DFT results

TiNbMoAl (F-43m), on the lattice of TiNbMoRu
functional: PBEsol
bulk modulus: 213 GPa

S1 Te1 Zn2 (R3m, rhombohedral), biaxial ε∥ = +1.5%, (0001) plane
functional: PBEsol
V/N: 23.9 Å^3/atom

rock-salt CaSe (Fm-3m)
functional: MS2
V/N: 26.2 Å^3/atom

NbTaW2 (Cmm2)
functional: PET-OMat-S (machine-learned potential)
G_Hill: 71.05 GPa
Young's modulus E in the Hill approximation: 193.2 GPa
Voigt-Reuss-Hill Poisson ratio ν_VRH: 0.359
aggregate compressional wave velocity VP: 4.564 km s⁻¹
vt (polycrystal): 2.138 km s⁻¹
Debye temperature from elastic wave velocities: 277.9 K